Calculated properties

formula, symmetry, case, functional, result
Mg₂CdO₃, "P3̄m1, #164", electrons, HSE06 + spin-orbit coupling, (S²σ/τ)_max at T = 300 K 2.3 ×10¹⁰ W/(m K² s); (S²σ/τ)_max at T = 600 K 6.4 ×10¹⁰ W/(m K² s); (S²σ/τ)_max at T = 900 K 11 ×10¹⁰ W/(m K² s)
2H-LaBr₂, "P6₃/mmc, #194", -, r²SCAN+rVV10 and HSE06, electronic dielectric constant 5.94; lattice contribution to the permittivity ε_latt 1.96; refractive index 2.44; optical birefringence 0.773; reflectance R (hν < Eg) 0.175; clamped-ion polarisability 14.9 Å³ per formula unit
Li₂SrTa₂O₇, "I4/mmm, #139", electrons, r²SCAN + spin-orbit coupling, thermopower at 600 K for a doping level of 1e+18 cm⁻³ -568 uV/K; thermopower at 600 K for a doping level of 1e+19 cm⁻³ -371 uV/K; thermopower at 600 K for a doping level of 1e+20 cm⁻³ -183 uV/K; thermopower at 600 K for a doping level of 1e+21 cm⁻³ -43 uV/K
NdCuOTe, "P4/nmm, #129", -, DFT-r2SCAN, band center of the strongest IR absorption 333 cm-1; IIR of the strongest band 1454 km/mol; sum of IR intensities 2684 km/mol; highest LO frequency of the IR-active modes 523 cm-1
ordered Mg₀.₅Cd₀.₅GeP₂, "I4̄, #82", -, DFT-r2SCAN, "largest squared electromechanical coupling factor for thickness-shear vibration 0.3 %; largest effective e31 of a substrate-clamped film 0.12 C/m²; largest energy harvesting figure of merit e31,f²/ε 0.1 GPa"
SmRhSn, "P6̄2m, #189", -, DFT-r2SCAN, maximum phonon frequency 193 cm-1; average phonon wavenumber 112 cm-1; Debye temperature from the mean lattice vibrational frequency 216 K; largest frequency gap in the phonon band structure 11 cm-1; zero-point energy 20.9 meV per atom; cv at 298 K 0.196 kJ/(kg K)
MgMnSe₂, "P4̄m2, #115", -, r²SCAN+rVV10, shortest Mn–Se bond length 2.53 Å; shortest Mg–Se bond length 2.56 Å
Ca₃MoO₆, "P2₁/c, #14", -, DFT-r2SCAN, electronic dielectric constant 4.40; lattice contribution to the permittivity ε_latt 24.7; refractive index 2.10; optical birefringence 0.049; reflectance R (hν < Eg) 0.125; clamped-ion polarisability 16.2 Å³ per formula unit
Ca₄P₆N₁₂S, "I4̄3m, #217", holes, HSE06 + spin-orbit coupling, thermopower at 900 K for a doping level of 1e+18 cm⁻³ 829 uV/K; thermopower at 900 K for a doping level of 1e+19 cm⁻³ 631 uV/K; thermopower at 900 K for a doping level of 1e+20 cm⁻³ 433 uV/K; thermopower at 900 K for a doping level of 1e+21 cm⁻³ 235 uV/K
Cs₂Sn(IO₃)₆, "R3̄, #148", -, DFT-r2SCAN, root-mean-square displacement of oxygen along the c axis at 298 K 0.140 Å; rms displacement of O perpendicular to c at 298 K 0.139 Å
Zn₂OS, "I4̄2d, #122", -, DFT-r2SCAN, no 2.269; refractive index nc (E ∥ c) 2.280
HfZr₃Se₈, "R3̄m, #166", -, r²SCAN+rVV10 and r²SCAN, band center of the strongest IR absorption 110 cm-1; IIR of the strongest band 6091 km/mol; sum of IR intensities 6588 km/mol; highest LO frequency of the IR-active modes 263 cm-1